Simulation summary

According to a hydrogen-like model (on r2SCAN's band mass), Na vacancy in Na2MgSbBr (P4/nmm) (remark: a hydrogen-like estimate) has an acceptor ionization energy ΔE_A from the valence band edge of 0.03 eV and a min(E_T − E_V, E_C − E_T) for the deepest defect level of 0.03 eV.
According to DFT-r2SCAN, antiperovskite Fe2Ni2N (P4/mmm) has a volumetric mass density of 7.68 g/cm^3, a decomposition energy (negative if stable) of 75 meV atom⁻¹, a cohesive energy of 4.73 eV atom⁻¹ and a DOS at the Fermi level of 0.58 per eV per atom.
At the DFT-r2SCAN level, FePd13 (C2/m) shows an atomic volume of 15.2 Å3/atom.
According to r2SCAN+D4, the (103) face of BiCdO2I (P4mm) has an E_surf of 0.47 J/m^2.
At the r2SCAN+rVV10 level, Ag2MgGeTe4 (I-42m) shows a modulus of elasticity in shear of 13 GPa and a Young's modulus E of 36 GPa.
According to r2SCAN+U+rVV10, Fe12SiO(OH)26 (Cm) has a modulus of elasticity in shear of 11 GPa and a Young's modulus E of 28 GPa.
At the DFT-r2SCAN level, tantalum mononitride (Pm-3m) shows a formation energy per atom of -0.83 eV atom⁻¹. In experiments on TaN (phase not stated), the formation enthalpy is -252.4 kJ/mol (298 K).
At the DFT-HSE06 level, Li4CaLa2Al2N6 (C2/m) shows a computed SOC-corrected band gap of 3.01 eV and a decomposition energy (negative if stable) of 70 meV atom⁻¹.
At the the study of adsorption in BEEF-vdW (on RPBE's structures) level, the (100) face of PdCu3Zn2 (C2/m) (slab: large) shows a Bayesian error estimate σ for the adsorption energy of hydrogen (BEEF-vdW) of 0.10 eV, a BEEF-vdW uncertainty in the adsorption energy of CO of 0.12 eV and a BEEF-vdW ensemble uncertainty in the adsorption energy difference between H and CO of 0.06 eV.
At the r2SCANh level, AgCu3TiTe4 (P-43m) shows a formation energy per atom of -0.40 eV atom⁻¹.
At the DFT-r2SCAN level, Sr2ZrTiN4 (P4mm) shows a volumetric mass density of 4.89 g/cm^3, a decomposition energy (negative if stable) of 8 meV atom⁻¹ and a cohesive energy of 5.72 eV atom⁻¹.
At the DFT-PBEsol level, the (210) face of A15 V3Sb shows a work function Φ of 4.25 eV.
According to DFT-r2SCAN, LuScPd (C2/m) has a bulk modulus B_0 of 89 GPa.
At the DFT-PBEsol level, CrNbN (P4/nmm) shows a formation energy per atom of -0.89 eV atom⁻¹.
According to r2SCAN+rVV10, TlCd3TiTa3O14 (R-3m) has a modulus of elasticity in shear of 87 GPa and a Young's modulus E of 225 GPa.
According to DFT-r2SCAN, the (100) surface of Rh4Zr3Te4 (I-42m) (remark: on (100), with the saddle 0.80 eV below the gas) has a r²SCAN barrier height E_b for dissociative chemisorption of gaseous H2 of 0 eV.
At the r2SCAN+rVV10 level, the (01-13) face of Sr4Cd2As2Se3 (P-3m1) shows an E_surf of 0.54 J/m^2.
At the DFT-r2SCAN level, LaPtGa6 (P4/mmm) shows a modulus of elasticity in shear of 34 GPa and a Young's modulus E of 92 GPa.
At the r2SCAN+rVV10 level, Li2SiSe3 (Cmc2_1) shows a volumetric mass density of 3.41 g/cm^3, a decomposition energy (negative if stable) of 5 meV atom⁻¹ and a cohesive energy of 3.69 eV atom⁻¹.
According to DFT-r2SCAN, MgBeP4O12 (C2221) has a magnetization M of 0.00 μB/atom.
According to DFT-HSE06, YBi15O24 (Pm) has a computed SOC-corrected band gap of 2.33 eV.
At the DFT-PBEsol level, Ti5Ta2Si2N10 (P-3m1) shows a formation energy per atom of -1.59 eV atom⁻¹.
According to DFT-r2SCAN, magnesium metastannate (P-31c) has a formation energy per atom of -2.21 eV atom⁻¹.
At the r2SCAN+rVV10 level, YAl3C3 (Pnma) shows a modulus of elasticity in shear of 145 GPa and a Young's modulus E of 339 GPa.